First-principles data

crystal	space group	system	method	remark	result
Ir5Hf3B2	P4/mbm, #127	-	r2SCAN + spin-orbit coupling	The undoped crystal's own electrons and holes change the coefficient by 10 μV/K or more up to 10²¹ per cm³ at 300 K, up to 10²¹ at 600 K and up to 10²¹ at 900 K, and the second set's often at heavier doping and lower temperature too. Those values, of which some even have their sign reversed, hang on the overlap, and on giving electrons and holes the same relaxation time. r2SCAN can close a real gap. HSE06 gives these bands no gap	Seebeck coefficient S of the undoped material at 300 K 0 uV/K; Seebeck coefficient S of the undoped material at 600 K -2 uV/K; Seebeck coefficient S of the undoped material at 900 K -4 uV/K
ErB2C2	P4/mbm	holes	DFT-HSE06	-	thermoelectric power at 600 K and a carrier density of 1e+18 cm⁻³ -9 uV/K; thermoelectric power at 600 K and a carrier density of 1e+19 cm⁻³ -9 uV/K; thermoelectric power at 600 K and a carrier density of 1e+20 cm⁻³ -9 uV/K; thermoelectric power at 600 K and a carrier density of 1e+21 cm⁻³ -10 uV/K
pyroxene CoCaGe2O6	-	-	r2SCAN+U and HSE06	-	high-frequency dielectric constant 3.37; vibrational part of the static dielectric constant 5.83; refr. index 1.84; double refraction 0.040; sub-bandgap reflectance 0.087; clamped-ion polarisability 12.6 Å³ per formula unit
BaZn(CN2)2	Pbca	-	DFT-r2SCAN	-	specific isochoric heat capacity c_v at T = 298 K 0.482 J g⁻¹ K⁻¹
Ba2ZrTiS6	R-3m	holes	HSE06 + spin-orbit coupling	-	maximum S²σ/τ at 300 K 13 ×10¹⁰ W/(m K² s); maximum S²σ/τ at 600 K 31 ×10¹⁰ W/(m K² s); maximum S²σ/τ at 900 K 46 ×10¹⁰ W/(m K² s)
CaSr3F8	I4/mmm, #139	-	DFT-r2SCAN	without LO-TO splitting	top zone-centre optical mode 366 cm⁻¹
TiAl4O8	C2/m, #12	-	DFT-r2SCAN	-	rms vibrational amplitude of Al in the a direction at 298 K 0.059 Å; rms vibrational amplitude of Al in the b direction at 298 K 0.056 Å; square root of the c-axis mean-square displacement (MSD) of Al at 298 K 0.060 Å; rms vibrational amplitude of Ti in the a direction at 298 K 0.079 Å; rms vibrational amplitude of Ti in the b direction at 298 K 0.062 Å; square root of the c-axis mean-square displacement (MSD) of Ti at 298 K 0.066 Å
RuP3	P-1, #2	evaluated at temperature T = 600 K	DFT-r2SCAN	-	a-axis lattice thermal conductivity 16 W/m-K; LTC along the b-axis 15 W/m-K; κ_L along c 14 W/m-K
Ca2Sb	I4/mmm, #139	-	r2SCAN + spin-orbit coupling	The undoped crystal's own electrons and holes change the coefficient by 10 μV/K or more up to 10²⁰ per cm³ at 300 K, up to 10²¹ at 600 K and up to 10²¹ at 900 K, and the second set's often at heavier doping and lower temperature too. Those values, of which some even have their sign reversed, hang on the gap, and on giving electrons and holes the same relaxation time. r2SCAN usually makes a gap too narrow. HSE06 gives these bands a gap of 0.43 eV	carrier concentration n = p in the undoped material at 300 K 1.6e+19 cm⁻³; carrier concentration n = p in the undoped material at 600 K 9.2e+19 cm⁻³; carrier concentration n = p in the undoped material at 900 K 2e+20 cm⁻³
LiReO2F4	P-421m	-	DFT-r2SCAN	-	n_o 1.621; n (E ∥ c) 1.622
WHfMgO6	P42nm, #102	n-type conduction	HSE06 + spin-orbit coupling	-	thermoelectric power at 900 K and a carrier density of 1e+18 cm⁻³ -779 uV/K; thermoelectric power at 900 K and a carrier density of 1e+19 cm⁻³ -581 uV/K; thermoelectric power at 900 K and a carrier density of 1e+20 cm⁻³ -383 uV/K; thermoelectric power at 900 K and a carrier density of 1e+21 cm⁻³ -187 uV/K
ScAuS2	R3m, #160	-	DFT-r2SCAN	has imaginary modes	high-frequency dielectric constant 9.89; refr. index 3.14; double refraction 0.368; sub-bandgap reflectance 0.268; clamped-ion polarisability 14.7 Å³ per formula unit; highest polar LO phonon frequency 412 cm⁻¹